Formula; Symmetry; System; Method; Remark; Result; lab value
reaction Rh(Cp)* → Rh(cyclo[CCHCHCHCH])* + H* on Rh(211); -; -; harmonic transition-state theory on rev-vdW-DF2; this method missed its lab check on barriers; "decadic logarithm of the forward rate coefficient in s⁻¹ at 200 °C 4.2; decadic logarithm of the forward rate coefficient in s⁻¹ at 300 °C 5.8; decadic logarithm of the forward rate coefficient in s⁻¹ at 400 °C 7.0; log10 of the reverse rate coefficient in s⁻¹ per surface site at 300 °C, for unit coverages of the reacting species 6.0"; -
the (30-34) twin boundary in WC-type TaN; -; -; DFT-r2SCAN; "not checked against measurements; a lower structure may exist; the cut leaves faces that lie above the crystal's plain ones"; work of separation (W_sep) 4.73 J m⁻²; -
amorphous In-Zn mixed oxide with a molar In-to-Zn ratio of 1:2; -; "O vacancy (charge +1; the missing O was bonded to 4 In; nearest metals In at 1.9 Å, In at 2.0 Å, In at 2.5 Å, Zn at 2.9 Å and In at 3.0 Å)"; HSE06 on r²SCAN geometries; "not checked against measurements; a learned potential made the glass; it may ionize in a larger cell; this form is never the stable one in HSE06"; "square root of the second central moment of the full EPR spectrum due to In, Ga and H hyperfine interactions 300.2 mT; second-moment width √M_2 of the full In, Ga and H ESR hyperfine envelope omitting the nucleus with the largest share of M_2 79.1 mT; spin delocalization (participation ratio, fraction of the ~160-atom cell) 0.054"; -
amorphous In-Ga-Zn oxide (In:Ga:Zn = 5:1:3); -; "Zn atom (neighbours O at 1.92, 1.99, 2.07 and 2.21 Å; H at 1.68 Å; nearest metal Zn at 2.77 Å; 1.68 Å from the defect) at interstitial H (charge -1; as H on metal; nearest metals Zn at 1.7 Å, In at 1.7 Å, Zn at 2.5 Å, In at 3.1 Å and In at 3.3 Å)"; r²SCAN ΔSCF; "not checked against measurements; a learned potential made the glass; usually not the lowest form at this charge; without the cell's charged background, about 0.2 eV higher per unit of positive charge"; Zn 2p core-level shift (CLS) from the mean Zn binding energy in the pristine film -0.29 eV; -
an adatom of K on free-standing monolayer 2H-MoSe2; -; -; rev-vdW-DF2; "depends on the cell's size; a carrier spreads over the cell; such values missed their lab check"; "(0/+) level relative to the valence band maximum 1.17 eV; (0/+) level's depth below the conduction band minimum 0.32 eV; CTL (+1/0) w.r.t. vacuum -4.36 eV"; -
4H-SiC; #186; Zn atom occupying a Si lattice site (ZnSi), 4H polytype, hexagonal (h) Si site, charge -2, no free-carrier scattering, 1e20 defects/cm³, averaged over directions; HSE06 (partly with r²SCAN force constants) + T-matrix and Boltzmann transport; "the same calculation in r2SCAN missed its lab check on dopants that give free carriers; the defect's scattering is probably a little low; from a small supercell, whose images affect the defect strongly"; "κ_lat(200 K) 370 W/m·K; κ_lat(400 K) 154 W/m·K; κ_lat(600 K) 103 W/m·K"; -
the reaction Ir(acac)(CO)2* → Ir(CO)2* + acac* on Al/Ir-terminated IrAl(110); -; acac: acetylacetonate; RPBE//rev-vdW-DF2; this method puts whole depositions too far uphill; reaction energy with each species adsorbed separately -0.12 eV; -
otherwise H-covered Si(001)-2×1; -; reaction BH3(g) → BH2* + H* (dissociative adsorption) at the two atoms of one dimer (bare Si and bare Si), 2.36 nm² cell; HSE06-D3(BJ)//r²SCAN+rVV10 with a ωB97M-V cluster correction; not checked against measurements; energy change on going from the separated reactants to the product -2.21 eV; -
gas-phase dissociative ionization e⁻ + SiMeF2 → SiMeF⁺ + F + 2 e⁻; -; -; B2GP-PLYP-D3(BJ)//ωB97X-D3(BJ); not checked against measurements; thermochemical reaction threshold ΔE(0 K) 13.91 eV; -
HgIn; R-3m; r2SCAN structure; LAK + Boltzmann transport with a constant mean free path; the same calculation in r2SCAN missed its lab check; "Hall carrier concentration n_H at 295 K (from the magnitude of the mean R_H) 14.8 ×10²² cm⁻³; Hall-effect mobility at 295 K per nm of carrier mean free path 0.499 cm2/V·s"; -
HfZrO4; #7; Co atom occupying a Hf lattice site (CoHf), net spin 2 μB at charge +1 and 3 μB at charge 0, in a metastable form at charge 0; DD-r²SCAN; "the same atoms are lower as another defect; such values missed their lab check"; "E_em for electron capture at q = +1 (vertical, if radiative) 3.97 eV; vertical photoionization energy for electron emission from charge state 0 6.32 eV"; -
δ′-Al3Li; Pm-3m; r2SCAN structure; DFT-r2SCAN; -; v_F (Fermi-surface average) 13.0 ×10⁵ m/s; -
β-Si3N4; #176; Ti atom occupying a Si lattice site (TiSi), net spin 0 μB at charge 0 and 1 μB at charge -1; DFT-HSE06; -; "mass-weighted displacement ΔQ between charge states 0 and -1 1.05 amu^½ Å; largest atomic displacement between the 0 and -1 charge states 0.09 Å"; -
Mo(CO)6 adsorbed on the (110) facet of Mo3Si with Si as the terminating layer; -; -; rev-vdW-DF2; this method missed its lab check on binding energies; "adsorption free energy in the harmonic approximation at 200 °C and 10 Pa 0.87 eV; adsorption free energy in the harmonic approximation at 300 °C and 10 Pa 1.12 eV; adsorption free energy in the harmonic approximation at 400 °C and 10 Pa 1.37 eV"; -
reaction Ru(dmbd)(CO)3* + O* → Ru(CO)3* + CH3C(CH2)C(CH2)(CH3)O* on Ru(0001) precovered with 5.0 O per nm²; -; 1.59 nm² cell, dmbd: 2,3-dimethylbutadiene; harmonic transition-state theory on optB88-vdW//rev-vdW-DF2; "the same calculation in rev-vdW-DF2 missed its lab check on clean surfaces' barriers; only an estimate, as no saddle converged; may be too fast, as any rise to the separated fragments isn't counted"; "log10 k_fwd (s⁻¹ per site, unit coverages) at 200 °C -17.9; log10 k_fwd (s⁻¹ per site, unit coverages) at 300 °C -12.0; log10 k_fwd (s⁻¹ per site, unit coverages) at 400 °C -7.8"; -
AlF(ads) on RhAl(110), mixed Al–Rh termination; -; 1.01 nm² cell; r²SCAN+rVV10//rev-vdW-DF2; "not checked against measurements; the surface itself rearranges; at best metastable in rev-vdW-DF2"; average E_ads at 13.8 adsorbates/nm², negative for exothermic adsorption -2.71 eV; -
amorphous mixed oxide of indium, gallium and zinc in the atomic proportions 4:1:1; -; "In atom (bonded to 5 O and 1 H; to 6 O without the defect; 2.29 Å from the defect) at an O vacancy holding two H (charge +2; as one H on metal and a hydroxyl; the missing O was bonded to 2 In, 1 Ga and 1 Zn; nearest metals In at 1.6 Å, Ga at 2.4 Å, In at 2.5 Å, Zn at 2.8 Å and In at 3.7 Å)"; DFT-r2SCAN; "not checked against measurements; a learned potential made the glass; without the cell's charged background, about 0.2 eV higher per unit of positive charge; with the core hole its sign may differ"; "In 1s XPS binding energy shift (initial-state approximation) referenced to the mean of all In sites in the defect-free film 0.11 eV; change in the atom's initial-state In 1s binding energy on introducing the defect 0.26 eV"; -
reaction MoO2Cl2(g) + 2/3 NH3(g) → Mo(s) + 1/3 N2(g) + O2(g) + 2 HCl(g); -; -; rev-vdW-DF2; this method missed its lab check, putting depositions too far uphill; "ΔE_elec of reaction 5.92 eV; free energy of reaction, ΔG_r, at 200 °C and a partial pressure of 1 bar for each gas 4.69 eV; free energy of reaction, ΔG_r, at 300 °C and a partial pressure of 1 bar for each gas 4.48 eV; free energy of reaction, ΔG_r, at 400 °C and a partial pressure of 1 bar for each gas 4.27 eV"; -
rearranged fluorinated wurtzite ZnO(10-10) with surface F, after 2.2 O/nm² are each replaced by 2 F; -; reaction O(surface) + F2(g) → 2 F(surface) + 1/2 O2(g), 1.34 nm² cell; RPBE//r²SCAN+rVV10; "not checked against measurements; a rebuilt layer, which a real surface needn't reach"; mean energy change of the reaction on going from zero to this coverage -3.87 eV; -
δ′-NbN; #194; -; r²SCAN+rVV10//rev-vdW-DF2; not checked against measurements; E_form -1.4 eV per atom; NbN (hexagonal): formation enthalpy -1.23 eV/atom
Hf0.5Zr0.5O2 in the tetragonal P42/nmc structure with Er replacing 6.25% of the cations, charge-balanced by vacancies on 1.56% of the O sites; -; clamped to the polar phase's (111) plane at 0% biaxial strain, in its own lowest orientation, one quasi-random Hf15Zr15Er2O63 cell; DFT (LDA); the same calculation in r2SCAN+rVV10 missed its lab check; "mean static relative permittivity at constant strain 39.1; static κ normal to the film at fixed strain, fourfold axis about 55° off the film normal 37.4; smallest principal static relative permittivity, strain-clamped 22.1; intermediate principal value of the clamped static dielectric tensor 44.0; largest principal low-frequency dielectric constant, clamped (fixed strain) 51.2"; -
an isolated pair of neutral Nb and Rh atoms; -; lowest electronic state found, relative to the separate atoms; scalar-relativistic CCSD(T); not checked against measurements; "pair potential V(r) at r = 0.45 Å 3679.5 eV; pair potential V(r) at r = 0.5 Å 2667.7 eV; pair potential V(r) at r = 0.6 Å 1514.5 eV; pair potential V(r) at r = 0.7 Å 899.8 eV; pair potential V(r) at r = 0.8 Å 529.2 eV; pair potential V(r) at r = 0.9 Å 308.6 eV"; -
the gas-phase dissociative electron attachment e⁻ + As(OEt)3 → As(OEt)2 + OEt⁻; -; -; ωB97M-V//ωB97X-D3(BJ); not checked against measurements; thermochemical reaction threshold ΔE(0 K) 1.71 eV; -
Y11Ni4In9; #65; r2SCAN structure, axes c < a < b; DFT-r2SCAN; -; ballistic conductance per unit area across the (111) plane 0.385 ×10¹⁵ S/m²; -